{"compound": "Cr4O3(AsO4)2", "space_group": "P-1", "method": "r²SCAN+U", "ρ_calc [g/cm3]": 4.90}
{"compound": "cadmium(II) selenide (CdSe)", "space_group": "Fm-3m", "measured": "CdSe (P63mc): density 5.66 g/cm³, cohesive energy 484 kJ/mol (heats of formation)", "method": "r2SCAN", "ρ_calc [g/cm3]": 6.92, "energy relative to the most stable decomposition products [meV/atom]": 104, "cohesive energy per atom [eV/atom]": 2.46, "total density of states (TDOS) at EF [per eV per atom]": 0.04}
{"compound": "MnCrTeO6", "space_group": "Pc", "method": "r²SCAN+U", "ρ_calc [g/cm3]": 5.75, "energy relative to the most stable decomposition products [meV/atom]": 14}
{"compound": "Gd5Mn2O12", "space_group": "C2/m", "method": "PBE", "ρ_calc [g/cm3]": 7.16, "energy relative to the most stable decomposition products [meV/atom]": -12, "cohesive energy per atom [eV/atom]": 6.23, "total density of states (TDOS) at EF [per eV per atom]": 0.37}